DFT results

DFT-HSE06 run on Sn3Ge6Se4S2Te3 in #8 (remark: doubtful: it includes the strain energy of another functional's geometry) finished: energy relative to the composition-weighted average of SnGe2Se2Te and SnGe2S2Te in their P3m1 forms = 0.809 meV atom⁻¹